| compound | space group | functional | formation energy [eV/atom] |
|---|---|---|---|
| Hg2SnPbP4 | I-4 | DFT-PBEsol | 0.1 |
| Ba2SrNAs | P4/mmm | DFT (LDA) | -1.1 |
| LaPdCuGa | R3m | DFT-HSE06 | -0.7 |
| Mg3Hf2TiZr3Pd3 | Cmm2 | PET-OMat-S (machine-learned potential) | -0.4 |